DFT results

Li5AgCu4 (Cmmm) was studied in PBEsol, where its cell volume per atom equals 13.4 Å³ per atom.
Within rev-vdW-DF2, trigonal At₂Cd (P3̄m1, No. 164) is found to have a cell volume per atom of 40.4 Å³ per atom.
ZnYSn2 (P4/mmm) was studied in PBEsol, where its cell volume per atom equals 22.4 Å³ per atom.
Within GFN1-xTB (tight binding), orthorhombic ordered Sn₀.₅Ge₀.₅ (Imm2, No. 44) is found to have a cell volume per atom of 28.2 Å³ per atom.